First-principles data

| Formula | Space group | Theory | Computed band gap [eV] |
|---|---|---|---|
| intermetallic BaZnGa | Imm2 | HSE06 | 0.00 |